First-principles data

compound & symmetry & case & functional & remark & result \\
\hline
monoclinic ZrSn$_{2}$TiTe$_{8}$ & C2/m & - & HSE06+D3(BJ) & - & mean density of states in a window of roughly ±0.4 eV centred on E$_{F}$ 0.334 states/eV per atom \\
triclinic Zr$_{6}$ZnN & P$\bar{1}$ & substitutional hafnium impurity at the zirconium site (HfZr) (13-fold site), 1 of 18 replaced & HSE06 & - & mean density of states in a window of roughly ±0.4 eV centred on E$_{F}$ 0.603 states/eV per atom \\
mitrofanovite Pt3Te4 & R-3m & Mo substituting for Pt (next to 3 Pt and 3 Te), 1 in 12 & r²SCAN & - & mean density of states in a window of roughly ±0.4 eV centred on E$_{F}$ 0.338 states/eV per atom \\
orthorhombic Ba$_{2}$CuO$_{3}$ & Immm & substitutional lanthanum impurity at the barium site (LaBa), 1 of 10 replaced & HSE06 & doubtful: the average over energy may be far from the value at the Fermi level itself, and can even change the other way & mean density of states in a window of roughly ±0.4 eV centred on E$_{F}$ 0.029 states/eV per atom \\
monoclinic Sn$_{2}$Ge$_{3}$ & Cm & substitutional bismuth impurity at the tin site (BiSn) (site 1 of 4), 1 of 12 replaced & PBEsol & - & mean density of states in a window of roughly ±0.4 eV centred on E$_{F}$ 0.178 states/eV per atom \\
Ti3Ta3C4Si2 & P-3m1 & - & r2SCAN-L & - & mean density of states in a window of roughly ±0.4 eV centred on E$_{F}$ 0.355 states/eV per atom \\
trigonal Hf$_{2}$Ni$_{3}$CuAl$_{2}$ & P3m1 & substitutional iron impurity at the nickel site (FeNi) (next to 3 Al, 1 Cu, 4 Hf and 3 Ni), dopant: Fe, 8.33% & optB88-vdW & - & mean density of states in a window of roughly ±0.4 eV centred on E$_{F}$ 0.580 states/eV per atom \\
K2NbCl6 & P4/mnc & I substituting for Cl (1-fold site), 1 in 24 & LDA & - & mean density of states in a window of roughly ±0.4 eV centred on E$_{F}$ 0.796 states/eV per atom \\
tetragonal Ti$_{3}$Co$_{2}$ & P4/mmm & substitutional iron impurity at the cobalt site (FeCo) (13-fold site), 1 of 16 replaced & r²SCAN & - & mean density of states in a window of roughly ±0.4 eV centred on E$_{F}$ 0.778 states/eV per atom; spin polarization around the Fermi energy 33.55 %; maximum site-projected spin moment 1.386 Bohr magnetons \\
tetragonal Nb$_{14}$WFe & P4/mmm & neutral antisite iron on the niobium sublattice (FeNb) (site 2 of 5), 32-atom host supercell & HSE06 & - & mean density of states in a window of roughly ±0.4 eV centred on E$_{F}$ 0.819 states/eV per atom \\
hexagonal Hf$_{3}$InN$_{2}$ & P6$_{3}$/mmc & substitutional cadmium impurity at the indium site (CdIn), 1 of 6 replaced & HSE06 & - & mean density of states in a window of roughly ±0.4 eV centred on E$_{F}$ 0.377 states/eV per atom \\
TaCo2Te3 & P21/m & - & r2SCAN+rVV10 & - & mean density of states in a window of roughly ±0.4 eV centred on E$_{F}$ 0.439 states/eV per atom; spin polarization around the Fermi energy -44.78 %; maximum site-projected spin moment 1.596 Bohr magnetons \\